First-principles data

- ScHfAu4(010) slab [#12], 5.3 Å slab: HSE06 hybrid DFT calculated energy band gap 0.0 eV
- TaCo4Ga3 [I4/mmm]: PBEsol+SOC calculated energy band gap 0.0 eV
- ZrNiBi [Cmcm], sheet, 2 layers: BEEF-vdW calculated energy band gap 0.0 eV
- K3F2Br [Immm], (100) surface, 4.3 Å film: HSE06 hybrid DFT calculated energy band gap 5.2 eV